the trigonal NiAuIn2 (11-20) surface (space group P-3m1) (8.3 Å thick layer) was studied in HISS, where its calculated band gap E_g equals 0.0 eV. Within HISS, KScS2 (space group R-3m) is found to have a calculated band gap E_g of 3.3 eV. Within r2SCAN0, Cu2CdSiSe2Te2 (space group P1) is found to have a calculated band gap E_g of 2.3 eV. Within PBEsol, the hexagonal RbCaCO3F (11-20) surface (space group P-6m2) (10.2 Å thick layer) is found to have a calculated band gap E_g of 4.1 eV. Within HSE06, the monoclinic LaO2 (010) surface (space group C2/m) (10.2 Å thick layer) is found to have a calculated band gap E_g of 3.7 eV. Within HSE06, the (110) surface of Au4Ag3Al (space group P4/mmm) (10.5 Å film) is found to have a calculated band gap E_g of 0.0 eV. Within HSE06, the rhombohedral Mn2AuN (11-20) surface (space group R-3m) (5.7 Å thick layer) is found to have a calculated band gap E_g of 0.0 eV. Within WC, the orthorhombic RbBeCl3 (010) surface (space group Cmc2_1) (13.7 Å thick layer) is found to have a calculated band gap E_g of 5.1 eV. The (11-20) surface of La6Co2Pd (space group P-31m) (7.0 Å film) was studied in r2SCAN, where its calculated band gap E_g equals 0.0 eV. Within r2SCAN+SOC, the rhombohedral Au2AgZn4 (10-11) surface (space group R-3m) (7.4 Å thick layer) is found to have a calculated band gap E_g of 0.0 eV. Within HSE06, LiNbO3-type LiReO3 is found to have a calculated band gap E_g of 0.0 eV. the tetragonal TmNi2P2 (100) surface (space group I4/mmm) (3.8 Å thick layer) was studied in PBEsol+U, where its calculated band gap E_g equals 0.0 eV. the tetragonal Zr3Al2 (100) surface (space group P4_2/mnm) (3.8 Å thick layer) was studied in LDA, where its calculated band gap E_g equals 0.0 eV. In experiments on bulk Zr3Al2 (P42/mnm), the band gap is 0 eV (metallic, no gap). Within HSE06+D3, a 2D sheet of monoclinic WMo2Se3Te3 (space group Cm) (1-layer) is found to have a calculated band gap E_g of 1.8 eV. orthorhombic Li2SOH2 (space group Pmn2_1) was studied in HSE06, where its calculated band gap E_g equals 4.6 eV. Within r2SCAN+SOC, the rhombohedral BaThSb2 (11-20) surface (space group R-3m) (4.6 Å thick layer) is found to have a calculated band gap E_g of 1.3 eV. tetragonal CaNi2Cu4 (space group I4/mmm) was studied in HSE12, where its calculated band gap E_g equals 0.0 eV. the hexagonal Sr3AuIn3Ge2 (10-10) surface (space group P-62m) (13.0 Å thick layer) was studied in r2SCAN, where its calculated band gap E_g equals 0.0 eV. A 2D sheet of monoclinic Hf2TaSe6 (space group C2/m) (2L) was studied in r2SCAN-L, where its calculated band gap E_g equals 0.0 eV. the rhombohedral In2TeSe (11-20) surface (space group R-3m) (4.2 Å thick layer) was studied in LDA, where its calculated band gap E_g equals 0.0 eV. the monoclinic Cs2CdAsH (100) surface (space group P2_1/m) (21.7 Å thick layer) was studied in PBEsol, where its calculated band gap E_g equals 1.4 eV. Within r2SCAN, the monoclinic Fe2Pd8Ag (100) surface (space group C2/m) (13.2 Å thick layer) is found to have a calculated band gap E_g of 0.0 eV. the OII-hafnia (010) surface (8.2 Å thick layer) was studied in HISS+SOC, where its calculated band gap E_g equals 6.3 eV. Measurements on bulk HfO2 (phase not stated) find a band gap of 5.5 eV. Within PBEsol, triclinic TaNbNi10 (space group P-1) is found to have a calculated band gap E_g of 0.0 eV. Within HSE06, scheelite-type potassium pertechnetate is found to have a calculated band gap E_g of 4.8 eV. tetragonal Ti2Ta2NbRu5 (space group P4/mmm) was studied in PBEsol, where its calculated band gap E_g equals 0.0 eV. the hexagonal TiZn3 (0001) surface (space group P6_3/mmc) (8.5 Å thick layer) was studied in PBEsol, where its calculated band gap E_g equals 0.0 eV. Within HSE06, orthorhombic Rb2GeClI3 (space group Immm) is found to have a calculated band gap E_g of 1.5 eV. The (100) surface of CaPt2Ga2 (space group I4/mmm) (6.1 Å film) was studied in r2SCAN+rVV10, where its calculated band gap E_g equals 0.0 eV. the monoclinic Pd8SbSe2 (110) surface (space group C2/m) (7.7 Å thick layer) was studied in PBEsol, where its calculated band gap E_g equals 0.0 eV. A 2D sheet of orthorhombic Si2Te (space group Cmcm) (1-layer) was studied in HLE17, where its calculated band gap E_g equals 0.6 eV. Within HSEsol, the rhombohedral Ti2WMoC4 (11-20) surface (space group R3m) (7.6 Å thick layer) is found to have a calculated band gap E_g of 0.0 eV.